According to rVV10, rhombohedral ordered In0.8Ga0.2Sb (R3m) has a density of states within about 0.2 eV of the Fermi level of 0.047 states/eV per atom.